| crystal | space group | system | theory | remark | result |
|---|---|---|---|---|---|
| a shorted capacitor of tetragonal (P4mm) KNbO3 (001) between Ni-ended NiAl(001) electrodes | - | 17 cation planes thick, ending in KO, CsCl-type NiAl strained to fit the film, abrupt single-domain model, planes counted from the interface that the polarization points away from | r2SCAN+rVV10 | not checked against measurements | out-of-plane polar cation–anion displacement in cation layer 7 0.06 Å; out-of-plane polar cation–anion displacement in cation layer 8 0.10 Å; out-of-plane polar cation–anion displacement in cation layer 9 0.06 Å; out-of-plane polar cation–anion displacement in cation layer 10 0.10 Å; out-of-plane polar cation–anion displacement in cation layer 11 0.06 Å; out-of-plane polar cation–anion displacement in cation layer 12 0.10 Å |
| gas-phase reaction Si(iBu)4 → Si(iBu)3 + iBu | - | - | ωB97M(2)//PBE0-D3(BJ) | - | bond dissociation enthalpy, ΔH_298 374.4 kJ mol⁻¹ |
| the gas-phase reaction Zr(OMe)4(NH2Me) → Zr(OMe)4 + MeNH2 | - | - | a collision-limit estimate on r2SCAN-D4//PBE0-D3(BJ) | not checked against measurements | log10 of an upper bound on the high-pressure rate constant in s⁻¹ at 200 °C 10.2; log10 of an upper bound on the high-pressure rate constant in s⁻¹ at 300 °C 11.4; log10 of an upper bound on the high-pressure rate constant in s⁻¹ at 400 °C 12.2 |
| amorphous indium-zinc oxide (1:1 In:Zn) | - | Zn atom (bonded to 4 O; 3.93 Å from the defect) at an O vacancy holding one H (charge +1; as H on metal; the missing O was bonded to 4 In; nearest metals In at 2.1 Å, In at 2.2 Å, In at 2.8 Å, Zn at 3.2 Å and In at 3.2 Å) | LAK on r2SCAN geometries | such values missed their lab check; a learned potential made the glass; includes a lasting rearrangement of the glass | ⁶⁷Zn quadrupole coupling C_Q (eQV_zz/h) 28.2 MHz |
| gas-phase ion-pair formation e⁻ + SiCl2(NEt2) → SiCl2⁻ + NEt2⁺ (rearranged) + e⁻ | - | - | ωB97M-V//ωB97X-D3(BJ) | not checked against measurements | thermochemical threshold at 0 K 6.11 eV |
| gaseous Si(OH) | - | name: hydroxosilicon | PBE0-D3(BJ)//ωB97X-D3(BJ) | not checked against measurements | ionization energy without geometry relaxation 7.15 eV; IE_ad 6.77 eV; vertical electron affinity EA_v 0.41 eV; AEA 0.51 eV; anion vertical detachment energy 0.62 eV |
| hydroxylated monoclinic ZrO2(-111), with 4.5 bridging OH per nm² | - | reaction O-H* + Ru(tmm)(CO)3 → O-Ru(CO)3(tmm·H)* (Ru(tmm)(CO)3 = tricarbonyl(trimethylenemethane)ruthenium), 1.33 nm² cell | r2SCAN+rVV10 | this method missed its lab check on barriers; a lower path may exist | activation barrier from the adsorbed state 1.01 eV; transition-state energy referenced to the reactants at infinite separation 0.22 eV |
| gas-phase dissociation SnCl2(PMe3) → SnCl(PMe3) + Cl | - | - | r2SCAN-D4//ωB97X-D3(BJ) | not checked against measurements | bond dissociation energy (BDE) at 0 K 4.00 eV |
| Si dangling bond with two Si and one O back bonds near the interface of Si(001) with a HfO2/SiO2 stack | - | 0.5 Å into the Si from interface 4, the lower (001) face of Si against SiO2, total charge +1, reaction: Si-H → bare Si + H in a nearby bond | HISS | one path at one site in one model; the same calculation in HSE06 missed its lab check | energy of the transition state relative to the final state 1.04 eV |
| hydrogen interstitial in the subsurface region of RuAl(100) (Al-terminated) | - | energetically most favourable site up to 2.15 Å into the slab, at 1.4 H atoms per square nanometre | BEEF-vdW on rescaled rev-vdW-DF2 geometries | the same calculation in rev-vdW-DF2 missed its lab check on pure metals; has an imaginary mode, so a lower structure may lie near | reaction energy ΔE for 1/2 H2(g) → absorbed H (ΔE < 0 exothermic) 0.67 eV; energy difference ΔE with respect to H at the surface adsorption site 0.90 eV |
| amorphous indium-zinc oxide (1:3 In:Zn) | - | O atom (bonded to 2 In and 2 Zn at 1.92 to 2.24 Å), melt-quench model no. 2, without defects | HSE06 on r2SCAN geometries | such values missed their lab check; a learned potential made the glass | oxygen-17 quadrupolar coupling C_Q 1.91 MHz |
| gas-phase dissociative electron attachment e⁻ + IrMeCl2 → IrMeCl⁻ (rearranged) + Cl | - | - | B2GP-PLYP-D3(BJ)//ωB97X-D3(BJ) | not checked against measurements; a ground state's spin is unsure | thermochemical threshold at 0 K 0.91 eV |
| adsorbate-free (111) surface of CoSi2 with Si/Co/Si as its top three atomic layers | - | S atom (bonded to H and C, and to Co of the surface) of intact adsorbed BuSH, θ = 0.91 nm⁻² | r2SCAN ΔSCF on r2SCAN+rVV10 geometries | not checked against measurements | core-level S 2p3/2 binding-energy shift (relative to S bonded to H and C in gaseous BuSH, after adding the adsorbate-free surface's work function) -0.24 eV; initial-state part of the S 2p3/2 shift (relative to S bonded to H and C in gaseous BuSH, after adding the adsorbate-free surface's work function) 2.74 eV; final-state (screening) part of the S 2p3/2 shift (relative to S bonded to H and C in gaseous BuSH, after adding the adsorbate-free surface's work function) -2.98 eV |
| Zn and Si co-doped wurtzite GaN (4.17% and 4.17% of cation sites, respectively) | - | stress-free, Ga44Zn2Si2N48 SQS supercell, one configuration | r2SCAN+rVV10 | not checked against measurements | a-axis lattice constant 3.169 Å; unit-cell parameter c 5.164 Å |
| amorphous SiO2 with 4.1 OH per nm² | - | C atom (in a molecule with no bond to the surface; bonded to O and Co; one of 6 alike) of intact adsorbed dicobalt hexacarbonyl tert-butylacetylene, coverage 0.69 per nm² | r2SCAN on r2SCAN+rVV10 geometries | one small patch, and a learned potential made the glass; the surface is metastable, as it has a lower form | ground-state Bader charge of C 1.01 e; range of initial-state C 1s core-level shifts among like atoms (max − min) 0.35 eV |
| pair of neutral Be and Zr atoms in vacuum | - | lowest-energy electronic solution found, classical scattering integral over the repulsive part of the pair potential, Zr impact on Be at rest, energy as E_lab | scalar-relativistic r2SCAN | not checked against measurements | nuclear stopping cross-section Sn(E) at E = 1112 eV 412 eV Å²; nuclear stopping cross-section Sn(E) at E = 3337 eV 658 eV Å²; nuclear stopping cross-section Sn(E) at E = 11122 eV 957 eV Å²; nuclear stopping cross-section Sn(E) at E = 33367 eV 1140 eV Å² |
| orthorhombic BaNi2P4 | Immm, no. 71 | r2SCAN-optimized geometry with lattice parameters a < b < c | r2SCAN + Boltzmann transport with a constant mean free path | this method missed its lab check | apparent carrier density 1/(e·abs(⟨RH⟩)) at 295 K 1.43 ×10²² cm⁻³; Hall mobility per nm of mean free path at 295 K 1.91 cm²/Vs |
| 4H-SiC | P63mc | F on C's site next to N on C's site, 4H polytype, charge 0, on the C site with 4 Si at 1.89 Å and the C site with 4 Si at 1.88 to 1.90 Å | DFT (r2SCAN) | - | net Bader charge of one carbon atom located 2.9 Å from the centre of the defect -2.75 e; net Bader charge of one silicon atom located 2.9 Å from the centre of the defect 2.81 e; q_Bader(Si) for one atom 3.1 Å from the defect center (lower of 2 distinct values at this distance) 2.72 e; net Bader charge of one silicon atom located 3.1 Å from the center of the defect, for the higher-valued of 2 kinds of site there 2.83 e; net Bader charge of one carbon atom located 3.2 Å from the centre of the defect -2.67 e; net Bader charge of one silicon atom located 3.3 Å from the centre of the defect 2.11 e |
| GaN(0001) covered by 3/4 ML NH2 + 1/4 ML NH3 at Ga atop sites | - | band of the rock of NH2 bonded to Ga (mixed with the wag of NH2 bonded to Ga; the 2nd highest in wavenumber of 3 such; 4 modes per cell), cell area 1.0 nm² | rev-vdW-DF2 | the slab has an unscreened polarization field | ω_harm (intensity-weighted mean) 816 1/cm |
| pair of neutral S and Zn atoms in vacuum | - | ΔE = E_pair − ΣE_atom, lowest electronic state identified | scalar-relativistic r2SCAN | not checked against measurements | interatomic potential energy U(r) at r = 0.5 Å 931.9 eV; interatomic potential energy U(r) at r = 0.6 Å 520.5 eV; interatomic potential energy U(r) at r = 0.7 Å 287.8 eV; interatomic potential energy U(r) at r = 0.8 Å 166.0 eV; interatomic potential energy U(r) at r = 0.9 Å 100.6 eV; interatomic potential energy U(r) at r = 1 Å 63.16 eV |
| wurtzite GaN with B on 8.33% of the cation sites | - | (0001) film at +1% biaxial strain, one quasi-random Ga44B4N48 cell, uniform polarization reversal through the layered hexagonal structure | HSE06 on r2SCAN+rVV10 geometries | - | calculated band gap (at the transition state) 3.43 eV |
| Pt(001)/P4mm-KNbO3(001)/Pt(001) junction in short circuit | - | 17 cation planes thick, ending in NbO2, fcc Pt strained to fit the film, abrupt single-domain model | TASK on r2SCAN+rVV10 geometries | the same calculation in HSE06 missed its lab check; sensitive to the k-mesh; carriers spilled into the film in r2SCAN+rVV10, so barriers and fields reflect a pinned band edge, not the interface | electron Schottky barrier height with polarization pointing away from the interface 0.13 eV; electron barrier height for polarization directed toward the interface -0.48 eV; hole barrier Φh at the interface with negative bound polarization charge 2.31 eV; p-type SBH (polarization into the interface) 2.92 eV |
| tetragonal Ti2N | P42/mnm, no. 136 | Al_i | optB86b-vdW on r2SCAN geometries | not checked against measurements | impurity formation energy of Al with μ_Al = E_bulk(Al) 4.36 eV |
| monoclinic P21/c HfO2 doped with 18.8% Ti on the cation sites | - | stress-free, Hf26Ti6O64 SQS supercell, one configuration | DFT (PBEsol) | - | orientationally averaged static dielectric constant, clamped cell 21.1; minimum principal value of the static relative permittivity tensor at fixed strain 16.6; intermediate principal low-frequency dielectric constant at constant strain, ionic plus electronic 21.8; highest principal static k value at fixed strain 24.9 |